Q: What does PBEsol give for Ga1 Pd1 Y2 (Fm-3m)?
A: The density of states within about 0.4 eV of the Fermi level is 0.675 states/eV per atom.